Crystal & Symmetry & System & Method & Remark & Result \\
\hline
9R lithium metal & R$\bar{3}$m, rhombohedral & neutral lithium vacancy (site 1 of 2), calculated in a cell of 48 atoms & PBEsol & - & average nearest-neighbor outward relaxation at the defect site -0.039 Å; maximum change in position of a host atom 0.082 Å \\
Ga$_2$S$_2$Te(100) surface & I4$_1$md, tetragonal & 14.5 Å slab & PBE & - & electron affinity (EA) 3.5 eV \\
Ca$_2$SeTe & R3m, rhombohedral & - & r2SCAN & - & computed electronic band gap 3.1 eV \\
PbSb2O6-type CaSb2O6 & P-31m & (11-20) surface, 5.3 Å film & HSE06 & - & electron affinity (EA) 4.1 eV \\
AlGaB$_3$N$_2$P$_3$ & Cm, monoclinic & - & LDA & - & enthalpy of formation -0.4 eV atom⁻¹ \\
1T-tin diselenide & - & nanosheet, layer number N = 1 & PBE+D3(BJ) & - & enthalpy of formation -0.3 eV atom⁻¹ \\
platinum disulfide (PtS$_2$) & P$\bar{3}$m1, trigonal & nanosheet, 3L & HSEsol & - & ionization potential 5.9 eV \\
GaAl$_2$As$_3$(100) surface & Imm2, orthorhombic & 6.0 Å slab & PBE & - & ionization potential 5.2 eV \\
SiGe & Cmc2$_1$, orthorhombic & neutral silicon monovacancy, (10$\bar{1}$0) biaxial strain ε = +2.4%, 32-atom cell, Ge-rich limit & PBE & doubtful: it includes the strain energy of another functional's geometry & E$_{form}$ 2.5 eV \\
In$_3$PAsBi & C2, monoclinic & - & PBEsol & - & mean atomic volume 30 A^3/atom \\
Cd$_3$Se$_2$Te & P3m1, trigonal & arsenic substitutional on selenium (site 1 of 2), substituted fraction x = 1/18 & r2SCAN & - & ΔE$_{sub}$ 2.0 eV \\
B2AsSb & R3m & S substituting for As, 25% S & LDA & - & computed energy gap between occupied and unoccupied states 0.000 eV \\
Janus PtSSe & - & nanosheet, 2L & vdW-DF-C09 & doubtful & electron affinity (EA) 4.3 eV \\
rock salt scandium antimonide & - & neutral antimony monovacancy, supercell of 32 atoms, under antimony-rich conditions & PBE & - & E$_{form}$ 2.9 eV \\
TiWAl4 & Amm2 & - & SevenNet-l3i5 (machine-learned potential) & without LO-TO splitting & highest-frequency Γ mode without LO–TO splitting 361 cm⁻¹ \\
AuCu3-type PrPt$_3$(111) surface & - & 4.7 Å slab & PBEsol & - & workfunction 3.8 eV \\
NbWMo(100) surface & Fmm2, orthorhombic & 7.9 Å slab & PBEsol & - & DOS within ~0.2 eV of E$_F$ 1.007 states/eV per atom \\
gamma-molybdenum monocarbide & - & - & LDA (VWN) & - & DOS within ~0.2 eV of E$_F$ 0.217 states/eV per atom; ⟨v$_F$⟩ 5.532 10⁵ m/s \\
InBNSb(11$\bar{2}$0) surface & R3m, rhombohedral & 9.0 Å slab & LDA & doubtful: it includes the strain energy of another functional's geometry & surface energy 0.8 J m⁻² \\
Hf$_2$TiNb$_3$N$_6$ & P3m1, trigonal & neutral titanium monovacancy, pure-element reservoirs, 48-atom supercell & PBE & - & E$_{form}$ 3.4 eV \\
SnGe$_2$N$_4$(010) surface & P2$_1$/m, monoclinic & 4.8 Å slab & r2SCAN & - & surface energy 2.0 J m⁻² \\
pseudobrookite-type magnesium dititanate(001) surface & - & 10.1 Å slab & TPSS & - & ionization potential 6.1 eV \\
Sr$_2$ZrSnO$_6$(100) surface & P4/mbm, tetragonal & 11.6 Å slab & rev-vdW-DF2 & - & computed direct gap E$_g$,dir 2.045 eV \\
CdZnS$_2$ & R3m, rhombohedral & - & PBE & - & mean atomic volume 23 A^3/atom \\
Pt$_2$GeSi(100) surface & Pmn2$_1$, orthorhombic & 5.4 Å slab & PET-OMAD-S (machine-learned potential) & - & surface energy 1.5 J m⁻² \\
molybdomenite (lead selenite) & - & - & PBE & - & shortest interatomic distance 1.706 Å \\
InGa$_2$AlP$_4$(010) surface & Cm, monoclinic & 9.9 Å slab & PBE0@PBE & - & computed direct gap E$_g$,dir 2.768 eV \\
Na$_5$LiC$_6$ & Imm2, orthorhombic & - & r2SCAN & - & ε$_s$ 8 \\
GeSiO$_4$(100) surface & Pmn2$_1$, orthorhombic & 8.3 Å slab & revPBE+D3(BJ) & - & computed direct gap E$_g$,dir 1.021 eV \\
Be$_3$ZnSTeSe$_2$ & Cm, monoclinic & - & RPBE & - & electron band mass 0.29 m_0 \\
fluorite-type purple plague & - & - & LDA & - & DOS within ~0.2 eV of E$_F$ 0.302 states/eV per atom; ⟨v$_F$⟩ 10.95 10⁵ m/s \\
NiRu3Si8 & Pm-3m & - & PBEsol & - & mean atomic volume 14 A^3/atom \\